First-principles data

compound & symmetry & case & method & remark & result \\
\hline
Ge1 Pt1 V1 & P2$_{1}$/m, No. 11 & +4.5% (100) biaxial strain, out-of-plane dimension fixed & r²SCAN & - & DOS near E$_{F}$ (about ±0.2 eV) 0.599 states/eV per atom; average in-plane stress (tensile positive) 15.30 GPa \\
As2 Cs1 V1 & Fd$\bar{3}$m, No. 227 & - & PET-OMAD-S (machine-learned potential) & - & ΔE$_{f}$ -0.2 eV atom⁻¹ \\
Au1 Pt1 & P4/mmm, No. 123 & superlattice with a 1 + 1 repeat & r²SCAN & - & (ρλ)_c 9.762 10⁻¹⁶ Ω m² \\
C1 Ti1 V1 & P3m1, No. 156 & superlattice with a 3 + 3 repeat & HSE06 & doubtful: it includes the strain energy of another functional's geometry & ΔE$_{f}$ -0.7 eV atom⁻¹ \\